DFT results

Crystal  Space group  System  experiment  Theory  Remark  Result
NbW  Cmmm  (010) surface, 9.0 Å film  -  GGA-PBE  doubtful: it includes the strain energy of another functional's geometry  surface energy per unit area 2.6 J m-2
BaSnF4 (barium tetrafluorostannate)  P4/nmm  V_F⁰ (next to 1 Sn), 24-atom simulation cell  -  rev-vdW-DF2  doubtful  total spin magnetic moment of the cell 0.333 μB; maximum local spin moment 0.049 μB
LaIrSi3  I4mm  (100) surface, 8.6 Å film  -  GGA-PBEsol  -  work function 4.1 eV
3R-tungsten disulfide  R3m  ultrathin sheet, 1L  -  LDA  -  electron affinity 3.9 eV
theta-tantalum nitride  -  O_N, sublattice concentration 1/18  -  GGA-PBEsol  -  a-axis lattice constant 2.923 Å; unit-cell parameter c 2.874 Å; ⟨dNN⟩ (dopant site, 6-fold coordination) 2.240 Å; relative variation of the volume per atom 0.097 %
BaSrNF  R3m  -  -  GGA-PBE  -  electron effective mass m* 0.33 mₑ
GaAlAsSb  P3m1  (11-20) slab, film thickness 6.3 Å  -  WC  -  electron affinity 4.5 eV
Se (selenium)  P3_121  O_i⁰, biaxial ε∥ = -0.8% on (0001), 27 atoms/cell  undoped Se (hexagonal, P3121): band gap 1.74 eV (300 K, direct)  HSE06@PBE  -  calculated widest DOS gap near the Fermi level EF 0.691 eV; calculated HOMO-LUMO energy gap ΔEHL 0.691 eV